O3/fluorinated w-ZnO(10-10) (11.9 F nm⁻²), molecular adsorption, coverage 0.75 nm⁻² by r2SCAN+rVV10 (remark: the surface is metastable, as it has a lower form) -> shortest bond from adsorbate O to surface Zn 2.41 Å, largest Δd(O-O) on adsorption 0.023 Å
hexafluoroacetylacetone (enol) adsorbed on bare amorphous InGaZnO4, coverage 0.86 per nm², intact by r2SCAN+rVV10 (remark: one small patch, and a learned potential made the glass; at best metastable, as a reacted form is lower in r2SCAN+rVV10; a bond of the surface opens) -> shortest bond from adsorbate O to surface Zn 1.99 Å, shortest bond from adsorbate O to surface Ga 1.91 Å, shortest bond from adsorbate C to surface O 1.35 Å, largest change in carbon-oxygen bond length on adsorption 0.188 Å, largest Δd(C-C) on adsorption 0.139 Å, largest change in carbon-fluorine bond length on adsorption 0.067 Å